Computed values

PdSrTe (#109) by r²SCAN => average volume per atom 27.3 Å³/atom